Computed values

## NbWMo<sub>2</sub>S<sub>8</sub> in Pmm2
r²SCAN+rVV10 results
density of states within about 0.4 eV of the Fermi level: 0.274 states/eV per atom